Calculated properties

When monoclinic Y2NaRbCl8 in P2/m, monoclinic is calculated with r2SCAN+rVV10, the hole eff. mass (b direction) is 4.7 m_0, the hole effective mass at 5° from [101] is 7.0 m_0 and the hole effective mass at 8° from [10−1] is 28 m_0.
We ran r2SCAN meta-GGA on orthorhombic scandium oxysulfide in Fddd, orthorhombic and found that its hole eff. mass (b direction) is 1.2 m_0, its hole effective mass along [100] is 1.3 m_0 and its hole effective mass along c is 2.5 m_0.
When monoclinic NbLiSe3 in Cc, monoclinic is calculated with r2SCAN meta-GGA, the hole effective mass at 11° from [10−1] is 0.59 m_0, the hole effective mass at 5° from [101] is 0.91 m_0 and the hole eff. mass (b direction) is 1.6 m_0.
When monoclinic CuNaP2O7 in Cc, monoclinic is calculated with r2SCAN meta-GGA, the hole effective mass along c is 1.8 m_0, the hole eff. mass (b direction) is 15 m_0 and the hole effective mass along a* is 41 m_0.
We ran r2SCAN+rVV10 on CsMnP in P4/nmm and found that its mh (∥ ab) is 0.60 m_0.
We ran r2SCAN+U on monoclinic VNiO4 in Cm, monoclinic and found that its hole eff. mass (12° from c) is 2.1 m_0, its mh* (12° from a*) is 3.0 m_0 and its hole eff. mass (b direction) is 3.9 m_0.
When K3BiZn2O6 in C2/m is calculated with r2SCAN meta-GGA, the hole effective mass mh* at 6° from [100] is 1.5 m_0, the hole eff. mass (b direction) is 3.0 m_0 and the hole effective mass at 6 degrees from the direction perpendicular to the ab plane is 11 m_0.
We ran r2SCAN meta-GGA on orthorhombic LiGe2N3 in Cmc21, orthorhombic and found that its hole effective mass along c is 1.2 m_0, its hole eff. mass (b direction) is 3.4 m_0 and its hole effective mass along [100] is 6.0 m_0.
We ran r2SCAN+rVV10 on Ag(NH3)Br in P21/m and found that its [10−1] hole mass is 1.4 m_0, its hole effective mass at 25° from [101] is 2.4 m_0 and its hole eff. mass (b direction) is 2.6 m_0.
We ran r2SCAN+U on rhombohedral MoGaF6 in R-3, rhombohedral and found that its mh (∥ ab) is 27 m_0 and its hole effective mass along c is 14 m_0.
We ran r2SCAN+rVV10 on monoclinic cesium hydrogen selenide in P21/m, monoclinic and found that its hole eff. mass (b direction) is 0.90 m_0, its hole effective mass at 8 degrees from the direction perpendicular to the ab plane is 1.1 m_0 and its hole effective mass mh* at 8° from [100] is 1.8 m_0.
When orthorhombic BiBaO2I in Cmcm, orthorhombic is calculated with r2SCAN meta-GGA, the hole effective mass along [100] is 1.4 m_0, the hole effective mass along c is 2.8 m_0 and the hole eff. mass (b direction) is 34 m_0.
We ran r2SCAN+rVV10 on CsPmIn2Br6 in R3 and found that its mh (∥ ab) is 2.0 m_0 and its hole effective mass along c is 5.3 m_0.
When monoclinic ScO2H2Cl in P21/m, monoclinic is calculated with r2SCAN+rVV10, the hole effective mass mh* at 9° from [100] is 0.87 m_0, the hole effective mass at 9 degrees from the direction perpendicular to the ab plane is 3.0 m_0 and the hole eff. mass (b direction) is 5.8 m_0.
When tetragonal NbTiO4 in I41md, tetragonal is calculated with r2SCAN+U, the mh (∥ ab) is 3.1 m_0.
When monoclinic Au2CoF8 in P21/c, monoclinic is calculated with r2SCAN+U, the hole effective mass along [100] is 44 m_0.
When rhombohedral Ag3TeSe3Br in R3m, rhombohedral is calculated with r2SCAN+rVV10, the mh (∥ ab) is 0.95 m_0 and the hole effective mass along c is 0.81 m_0.
When monoclinic (C3H5ON2)(NO3) in Cc, monoclinic is calculated with r2SCAN+rVV10, the hole effective mass at 14 degrees from the direction perpendicular to the ab plane is 2.6 m_0 and the hole effective mass mh* at 14° from [100] is 19 m_0.
When monoclinic TiMnLa2O6 in P21/c, monoclinic is calculated with r2SCAN+U, the hole effective mass along c is 5.5 m_0 and the hole eff. mass (b direction) is 11 m_0.
When triclinic AlInCu2SeS3 in P1, triclinic is calculated with r2SCAN meta-GGA, the hole effective mass mh* at 43° from the b* axis is 0.53 m_0, the mh* (36° from b) is 1.8 m_0 and the mh* (30° from a*) is 3.4 m_0.
When orthorhombic ZrTe6Cl6 in Pbcm, orthorhombic is calculated with r2SCAN+rVV10, the hole effective mass along c is 0.91 m_0, the hole effective mass along [100] is 4.9 m_0 and the hole eff. mass (b direction) is 20 m_0.
When tetragonal Nb3Ba2KO10 in P4/mmm, tetragonal is calculated with r2SCAN meta-GGA, the mh (∥ ab) is 1.5 m_0.
When monoclinic CrKP2O7 in P21/c, monoclinic is calculated with r2SCAN+U, the hole effective mass at 17 degrees from the direction perpendicular to the ab plane is 34 m_0.
We ran r2SCAN+rVV10 on monoclinic C14H8Cu2N14 in P21/c, monoclinic and found that its hole eff. mass (b direction) is 2.6 m_0 and its hole effective mass along [100] is 6.7 m_0.
When monoclinic FeLaCsS3 in P21/m, monoclinic is calculated with r2SCAN+rVV10, the hole eff. mass (b direction) is 3.3 m_0.
We ran r2SCAN meta-GGA on MnPS3 in P21/c and found that its hole effective mass along [100] is 2.2 m_0, its hole eff. mass (b direction) is 2.6 m_0 and its hole effective mass perpendicular to the ab plane is 15 m_0.
When tetragonal Pb2BaIF5 in P4/nmm, tetragonal is calculated with r2SCAN meta-GGA, the mh (∥ ab) is 0.68 m_0.
When triclinic C24H32Cl4N8O2Pt in P-1, triclinic is calculated with r2SCAN+rVV10, the hole eff. mass (8° from c) is 34 m_0.
We ran r2SCAN+rVV10 on monoclinic LiOTf in P21/c, monoclinic and found that its hole effective mass along c is 6.9 m_0 and its hole eff. mass (b direction) is 40 m_0.
When triclinic V2MgO4 in P1, triclinic is calculated with r2SCAN+U, the hole effective mass mh* at 16° from [100] is 4.5 m_0, the hole effective mass at 27° from [01−1] is 6.7 m_0 and the hole effective mass at 24° from [011] is 21 m_0.
We ran r2SCAN+rVV10 on monoclinic C10H8CdCl2I2N2 in P21/c, monoclinic and found that its hole effective mass along [100] is 0.29 m_0.
When monoclinic gadolinium pyrogermanate in C2/m, monoclinic is calculated with r2SCAN meta-GGA, the hole effective mass mh* at 26° from [100] is 1.7 m_0, the hole effective mass at 26 degrees from the direction perpendicular to the ab plane is 5.6 m_0 and the hole eff. mass (b direction) is 10 m_0.